DFT results

| crystal | case | theory | remark | result |
|---|---|---|---|---|
| clean Ru(10-10) surface | reaction MoCl5 → MoCl4* + Cl* at a full inhibitor layer of (dimethylamino)trimethylsilane (bound by SiMe3(NMe2) → SiC5H14N* + ½ H2; 2.2 per nm²), 0.92 nm² periodic slab model | r2SCAN+rVV10 | not checked against measurements; r2SCAN+rVV10's magnetism here may be an artefact | TS energy relative to separated reactants -5.17 eV; ETS − EIS, with the adsorbed state as initial state (IS) 0.37 eV; change in transition-state energy on inhibition, inhibited minus uninhibited, most favourable site on each surface 1.96 eV; energy of the adsorbed products relative to the separated reactants -5.20 eV |
| amorphous SiO2 with 4.1 OH per 100 Å² of surface | reaction O-[C10H23Si]* + HfCp(NMe2)3 → O-Hf(C5H5)(NMe2)2* + [C10H23Si]NMe2 (HfCp(NMe2)3 = (cyclopentadienyl)tris(dimethylamido)hafnium) at a full inhibitor layer of (dimethylamino)dimethyl(octyl)silane (bound by SiMe2(nOct)(NMe2) + H* → SiC10H23* + C2H7N; 2.8 per nm²), less one molecule per cell,, 1.45 nm² periodic slab model | ωB97M-V//r2SCAN+rVV10 | not checked against measurements; one patch of a glass that a learned potential made; the reference layer relaxed to a lower form; the slab has a lower form | TS energy relative to separated reactants 1.64 eV; ETS − EIS, with the adsorbed state as initial state (IS) 2.63 eV; energy of the adsorbed products relative to the separated reactants 0.42 eV; reaction energy between isolated reactants and isolated products -0.02 eV |
| amorphous HfO2 with 6.7 OH per nm² | reaction O-H* + Hf(OiPr)4 → O-Hf(OiPr)3* + iPrOH (Hf(OiPr)4 = tetraisopropoxohafnium) at a full inhibitor layer of aniline (bound by aniline + OH* → C6H6N* + H2O; 4.2 per nm²), less one molecule per cell,, 1.19 nm² cell | rev-vdW-DF2//r2SCAN+rVV10 | not checked against measurements; from a constrained structure, not a true saddle; one patch of a glass that a learned potential made; the true top may be higher | TS energy relative to separated reactants 0.01 eV; change in transition-state energy on inhibition, inhibited minus uninhibited, most favourable site on each surface 2.13 eV |
| bare W(110) | reaction [C4H9S]* + MoOF4 → F* + [C4H9S]MoOF3* at a full inhibitor layer of butanethiol (bound by BuSH → C4H9S* + ½ H2; 6.1 per nm²), 1.48 nm² cell | r2SCAN+rVV10 | not checked against measurements; from a constrained structure, not a true saddle; the top may be a constrained point on the way into the layer | TS energy relative to separated reactants 0.63 eV |
| bare (100) face of TiN | reaction [C4H9S]* + RuCpEt(CO)2 → [C4H9S]Ru(C5H5)Et(CO)* + CO (RuCpEt(CO)2 = dicarbonyl(cyclopentadienyl)(ethyl)ruthenium) at a full inhibitor layer of butanethiol (bound by BuSH → C4H9S* + ½ H2; 5.6 per nm²), 1.78 nm² periodic slab model | rev-vdW-DF2//r2SCAN+rVV10 | not checked against measurements; from a constrained structure, not a true saddle; the reference layer relaxed to a lower form | TS energy relative to separated reactants 5.34 eV |
| clean Cu(111) surface | reaction Hf(NMe2)4 → Hf(NMe2)3* + NMe2* (Hf(NMe2)4 = tetrakis(dimethylamido)hafnium) at a full inhibitor layer of octylphosphonic acid (bound by OctPO3H2 → PC8H18O3* + ½ H2; 5.4 per nm²), 1.48 nm² periodic slab model | rev-vdW-DF2//r2SCAN+rVV10 | not checked against measurements; a surface atom is drawn up, over an unknown barrier; from a constrained structure, not a true saddle; its electronic state is in doubt; the inhibitors move aside, over an unknown barrier | TS energy relative to separated reactants 3.94 eV; ETS − EIS, with the adsorbed state as initial state (IS) 4.41 eV |
| bare cubic TaN(100), distorted | reaction Ru(EtCp)(dmpd) → C14H19Ru* + H* (by C-H scission, with the H going to the surface's N; Ru(EtCp)(dmpd) = (2,4-dimethylpentadienyl)(ethylcyclopentadienyl)ruthenium), 1.54 nm² periodic slab model | rev-vdW-DF2//r2SCAN+rVV10 | r2SCAN+rVV10 missed its lab check on barriers; a higher saddle may lie on the way; a structure isn't fully relaxed; its electronic state is in doubt; the ideal slab's distortion is peculiar to this cell | TS energy relative to separated reactants -0.91 eV |
| bare Co(0001) | reaction [C4H7O]* + Ru(tmm)(CO)3 → [C4H7O]Ru(tmm)(CO)2* + CO (Ru(tmm)(CO)3 = tricarbonyl(trimethylenemethane)ruthenium) at a full inhibitor layer of butanal (bound by butanal → C4H7O* + ½ H2; 6.1 per nm²), 1.47 nm² cell | optB88-vdW//r2SCAN+rVV10 | not checked against measurements; from a constrained structure, not a true saddle | TS energy relative to separated reactants 5.83 eV; ETS − EIS, with the adsorbed state as initial state (IS) 6.34 eV |
| Mo(110)-(2×1)-O (0.5 ML, threefold hollow sites) | reaction Ru(tmm)(CO)3 → Ru(CO)3* + tmm* (Ru(tmm)(CO)3 = tricarbonyl(trimethylenemethane)ruthenium), 1.12 nm² periodic slab model | r2SCAN+rVV10 | this method missed its lab check on barriers; crowded by its periodic images | TS energy relative to separated reactants -0.57 eV; largest barrier from a minimum on the path itself 0.88 eV |
| hydroxylated (0001) face of hexagonal wurtzite ZnO with OH in bridging positions at 5.6 groups per nm² | reaction [C4H9S]* + Hf(NMe2)4 → NMe2* + [C4H9S]Hf(NMe2)3 (Hf(NMe2)4 = tetrakis(dimethylamido)hafnium) at a full inhibitor layer of butanethiol (bound by BuSH + OH* → C4H9S* + H2O; 5.5 per nm²), 1.44 nm² periodic slab model | rev-vdW-DF2//r2SCAN+rVV10 | not checked against measurements; from a constrained structure, not a true saddle; the polar slab has an unscreened field | TS energy relative to separated reactants 6.86 eV; ETS − EIS, with the adsorbed state as initial state (IS) 7.34 eV |
| amorphous Al2O3 with 7.2 OH per nm² | reaction O-[C3H9Si]* + InCp → O-In* + [C3H9Si]C5H5 (InCp = (cyclopentadienyl)indium) at a full inhibitor layer of (dimethylamino)trimethylsilane (bound by SiMe3(NMe2) + H* → SiC3H9* + C2H7N; 2.7 per nm²), 1.11 nm² cell | HSE06-D3(BJ)//r2SCAN+rVV10 | not checked against measurements; an unconfirmed saddle; one patch of a glass that a learned potential made; the slab has a lower form | TS energy relative to separated reactants 1.89 eV; ETS − EIS, with the adsorbed state as initial state (IS) 2.55 eV |
| non-crystalline Si3N4 with 4.3 surface NH2 and 4.3 surface NH per square nanometer | reaction N-H* + HfCl4 → N-HfCl3* + HCl at a full inhibitor layer of (3-aminopropyl)triethoxysilane (bound by APTES → SiC9H22NO3* + H*; 1.7 per nm²), 1.16 nm² periodic slab model | optB88-vdW//r2SCAN+rVV10 | not checked against measurements; its edge-sharing tetrahedra may be unusually reactive; one patch of a glass that a learned potential made; the reference layer relaxed to a lower form; the slab has a lower form | TS energy relative to separated reactants -0.47 eV; ETS − EIS, with the adsorbed state as initial state (IS) 1.31 eV; change in transition-state energy on inhibition, inhibited minus uninhibited, most favourable site on each surface 0.75 eV |